DFT results

Compound & Space group & Functional & Electrons per atom (filled shells, C 2p) & Band centre from the Fermi level (filled shells, C 2p) [eV] \\
\hline
orthorhombic CaRu2GaC & #63 & DFT-r2SCAN & 3.1 & -4.20 \\